Calculated properties

With PW91, we obtain for ordered LiCl0.8Br0.2 [I4/mmm] (at a pressure of 16 GPa) a calculated band gap of 6.27 eV.

Calculations on NbSiC2 [P-4m2] with r2SCAN meta-GGA yield a volume of 12.4 Å³ per atom.

Calculations on anatase hafnia (under biaxial strain of -0.5% in the (001) plane) with r2SCAN meta-GGA (remark: doubtful) yield a hole mass (harmonic mean over directions) of 1.118 m_e.

Calculations on ordered MgGe0.5Sn0.5O3 [Cc] (under biaxial strain of +1% in the (100) plane) with r2SCAN meta-GGA yield a hole mass (harmonic mean over directions) of 5.067 m_e, an energy relative to the unstrained cell of 0.950 meV/atom and a mean in-plane stress, positive in tension of 1.510 GPa.

With RPBE, we obtain for Sr2ZrTiO6 [Fm-3m] a calculated smallest direct gap of 2.466 eV.

With DFT (PBE), we obtain for V4AlC3 MAX phase (under biaxial strain of +3% in the (0001) plane) a density of states within about 0.4 eV of the Fermi level of 0.512 states/eV per atom, an energy relative to the unstrained cell of 25.73 meV/atom and a mean in-plane stress, positive in tension of 12.94 GPa.

With DFT (PBE), we obtain for Ba4PbTi5O15 [P4/mmm] (under biaxial strain of +0.75% in the (001) plane) a strain normal to the (001) plane of -0.546 %.

With DFT (PBE), we obtain for Ge3C [P21/m] a density of states within about 0.2 eV of the Fermi level of 0.188 states/eV per atom.